DFT-HSE06 predicts that Au on the Pt site in In3PtY4 (P4/mmm, no. 123) (1 of 4 replaced) (remark: doubtful) has a substitutional energy of 0.78 eV.